DFT results

Formula, Symmetry, Case, Theory, Remark, Result
Fe2Co5PtNi4, No. 2, -, HSE06, -, average DOS within approximately ±0.4 eV of the Fermi level 0.283 states/eV per atom; near-E_F spin polarization -31.42 %; largest atomic spin magnetic moment 3.358 μ_B
FeNi2InC, No. 123, "V_C^×, simulation box of 30 atoms", PBEsol, not the ground state; doubtful, average DOS within approximately ±0.4 eV of the Fermi level 0.641 states/eV per atom; near-E_F spin polarization 0.02 %; total magnetization of the cell 0.468 μ_B; largest atomic spin magnetic moment 1.252 μ_B
Hf4BC3, Pm-3m, "neutral Hf vacancy (next to 2 B and 4 C), 32-atom cell", r2SCAN+rVV10, -, average DOS within approximately ±0.4 eV of the Fermi level 0.308 states/eV per atom
Mg2Fe3P, R-3m, "neutral P vacancy, 24-atom cell", HSEsol, "not the ground state; doubtful: the run may have ended in a false, metastable or unconverged electronic or spin state", average DOS within approximately ±0.4 eV of the Fermi level 0.416 states/eV per atom; near-E_F spin polarization -33.36 %
AgAuCu4I4Br4, No. 44, -, GFN1-xTB (tight binding), -, "average DOS within approximately ±0.4 eV of the Fermi level 2.020 states/eV per atom; Voigt–Reuss–Hill shear modulus 7.84 GPa; isotropic Young's modulus in the Voigt–Reuss–Hill (VRH) scheme 21.13 GPa; highest Γ-point phonon frequency of the simulation cell 192.5 1/cm; energy of mixing ΔE_mix (reference states: AgCu2I2Br2 and AuCu2I2Br2, both in space group Cmm2) -1.320 meV atom⁻¹; Poisson's ratio (Voigt–Reuss–Hill average) 0.348"
Ni3PdB2, Pm, -, r2SCAN, -, average DOS within approximately ±0.4 eV of the Fermi level 0.470 states/eV per atom
Ta4Ga2N, No. 55, -, vdW-DF-C09, -, average DOS within approximately ±0.4 eV of the Fermi level 0.395 states/eV per atom
Sc5As4Se, No. 71, "O_i^×, simulation box of 30 atoms", PBEsol, -, average DOS within approximately ±0.4 eV of the Fermi level 0.169 states/eV per atom